According to r²SCAN, Ti5Sb (C2/m) has a shear elastic modulus of 48 GPa and a tensile modulus of 126 GPa.

At the HSE06 level, Hg2SnSiP4 (I-4) shows a theoretical smallest valence-to-conduction band separation at the same k-point of 1.17 eV.

According to r²SCAN, a LaNiGe3(110) slab (I4mm) (no spin) has an E_surf of 1.05 J/m2.

According to r²SCAN, BaCo12Si6 (R-3m) (no spin) has a theoretical energy band gap of 0.00 eV.